At the r²SCAN + SOC level, Ni2Pd9Zn (P4/mmm) shows a μ_orb of Ni (spins ∥ c) of 0.083 μB and an orbital magnetic moment of nickel with spins along the a axis of 0.093 μB. According to r2SCAN meta-GGA, LaMgIn2 (Fm-3m, cubic) has a perceptual lightness L* of 82, a colour parameter a* of 4, a b* value of 2 and a CIE 1976 a,b chroma of 4. According to r²SCAN+rVV10, SrAu2BiSb (P21/m, monoclinic) has a formation enthalpy of -0.6 eV/atom. According to r2SCAN meta-GGA, La2MgPt3Zn4 (P-4m2) has a mean Bader basin volume V_Bader of La of 21.8 Å3, a mean Bader basin volume V_Bader of Mg of 6.5 Å3, a mean Bader basin volume V_Bader of Pt of 27.0 Å3 and a mean Bader basin volume V_Bader of Zn of 16.6 Å3. According to HSE06 hybrid DFT, Ba2FeO3F (P4/nmm) has a highest Fe on-site moment magnitude within atom-centered spheres of 3.83 μB and a highest O on-site moment magnitude within atom-centered spheres of 0.20 μB. At the r2SCAN meta-GGA level, Sc4Ir3Ga (P4/mmm, tetragonal) shows a cell volume per atom of 17 Å^3/atom. At the r2SCAN meta-GGA level, cubic perovskite RbPbF3 (Pm-3m) shows an electron effective mass m* of 0.68 mₑ. According to r²SCAN+U, Cs3MoF8 (I-42m, tetragonal) has a VBM offset between the two spin channels of 1.57 eV and a width of the fully spin-polarized energy window above the CBM of 0.42 eV. At the r²SCAN+rVV10 level, LaSe3 (Cmcm, orthorhombic) shows a mean atoms-in-molecules (AIM) charge on La of 1.77 e and a mean atoms-in-molecules (AIM) charge on Se of -0.59 e. At the r2SCAN meta-GGA level, Y10Ge3Te3 (P-62m) shows a calculated band-gap energy of 0.0 eV. According to r2SCAN meta-GGA, Cs2Na(CO3)2 (R-3m) has a reflectivity for light of wavelength 450 nm of 5 %, a reflectivity for light of wavelength 550 nm of 2 %, a reflectivity for light of wavelength 633 nm of 6 % and a reflectivity for light of wavelength 650 nm of 8 %. At the HSE06 hybrid DFT level, La2Pt4GaP3 (P-4m2, tetragonal) shows a calculated fundamental gap including spin–orbit effects of 0.00 eV.